GGA-PBE predicts that CoZnOS (P3m1) (-2.4% (0001) biaxial strain) has a density of states within about 0.2 eV of the Fermi level of 0.378 states/eV per atom, a mean Fermi velocity of 2.004 10⁵ m/s, a spin polarisation near the Fermi level of -67.36 % and a largest spin moment on one atom of 2.505 μB.
r²SCAN+rVV10 gives ReSSe (R3m) a density of states within about 0.2 eV of the Fermi level of 0.690 states/eV per atom and a mean Fermi velocity of 3.526 10⁵ m/s.
GGA-PBEsol gives BaFe2P2 (I4/mmm) (-1% (100) biaxial strain) a density of states within about 0.2 eV of the Fermi level of 0.503 states/eV per atom, an energy relative to the unstrained cell of 2.087 meV/atom and a mean in-plane stress, positive in tension of -1.874 GPa.
GGA-PBEsol predicts that Ta2NbN3 (Amm2) (remark: doubtful) has a density of states within about 0.2 eV of the Fermi level of 0.056 states/eV per atom.
DFT-LDA predicts that LaPb3 (Pm-3m) has a density of states within about 0.2 eV of the Fermi level of 0.652 states/eV per atom.
r²SCAN gives In4N2PSb (Cm) (under biaxial strain of +2% in the (001) plane, other dimensions fixed) a density of states within about 0.2 eV of the Fermi level of 0.188 states/eV per atom, an energy relative to the unstrained cell of 9.084 meV/atom and a mean in-plane stress, positive in tension of 3.081 GPa.
RPBE gives PbHfH6 (C2/m) (using the CaHfH6 cell parameters) a density of states within about 0.2 eV of the Fermi level of 0.080 states/eV per atom.
GGA-PBE gives InBSF4 (F-43m) a density of states within about 0.2 eV of the Fermi level of 0.095 states/eV per atom.
GGA-PBEsol predicts that FeCo2Pt (P2/m) has a density of states within about 0.2 eV of the Fermi level of 0.911 states/eV per atom, a mean Fermi velocity of 2.977 10⁵ m/s, a spin polarisation near the Fermi level of -59.50 % and a largest spin moment on one atom of 2.660 μB.
GGA-PBEsol predicts that FePd (P6_3/mmc) (-1% (0001) biaxial strain) has a density of states within about 0.2 eV of the Fermi level of 0.741 states/eV per atom, a mean Fermi velocity of 3.978 10⁵ m/s, a spin polarisation near the Fermi level of -61.48 %, a largest spin moment on one atom of 2.833 μB and a mean in-plane stress, positive in tension of -3.870 GPa. In the lab, unstrained FePd (CuAuI type, P4/mmm) shows an ordered moment of 2.85 μB (for Fe).
SCAN predicts that B2 NiAl (Pm-3m) has a density of states within about 0.2 eV of the Fermi level of 0.399 states/eV per atom and a mean Fermi velocity of 7.537 10⁵ m/s.
GGA-PBE gives MnSnSe3 (R3) (uniaxially strained by -1% along [0001]) a density of states within about 0.2 eV of the Fermi level of 0.414 states/eV per atom, a spin polarisation near the Fermi level of 12.31 %, a largest spin moment on one atom of 3.973 μB, an energy relative to the unstrained cell of 0.393 meV/atom and a uniaxial stress, positive in tension of -0.366 GPa.
GGA-PBEsol predicts that NiRh2 (I4/mmm) has a density of states within about 0.2 eV of the Fermi level of 1.728 states/eV per atom, a mean Fermi velocity of 3.460 10⁵ m/s, a Drude plasma energy (mean over directions) of 7.557 eV, a Drude plasma energy (in the basal plane) of 7.512 eV, a Drude plasma energy (along c) of 7.646 eV and a resistivity times mean free path, ρλ (mean over directions) of 3.831 10⁻¹⁶ Ω m².
GGA-PBEsol gives PbGe (F-43m) (using the SnGe cell parameters) a density of states within about 0.2 eV of the Fermi level of 0.122 states/eV per atom.
GGA-PBE predicts that Pt2Ge (P6_3/mmc) (using the Co2Ge cell parameters) has a density of states within about 0.2 eV of the Fermi level of 0.405 states/eV per atom.
GGA-PBEsol predicts that RuMoN (P4/nmm) (using the TaMoN cell parameters) has a density of states within about 0.2 eV of the Fermi level of 0.906 states/eV per atom, a Drude plasma energy (mean over directions) of 4.397 eV, a Drude plasma energy (in the basal plane) of 5.080 eV, a Drude plasma energy (along c) of 2.527 eV, a resistivity times mean free path, ρλ (mean over directions) of 9.406 10⁻¹⁶ Ω m² and a resistivity times mean free path, ρλ (in the basal plane) of 7.259 10⁻¹⁶ Ω m².